Simulation summary

crystal & symmetry & method & result \\
\hline
PtGa3 & Cmcm & r²SCAN & real part of the relative permittivity at 633 nm 2.5; imaginary part of the dielectric function at 633 nm 31 \\
Zn$_4$Sr$_3$Si$_2$ & C2/m & r²SCAN & formation enthalpy -0.40 eV per atom \\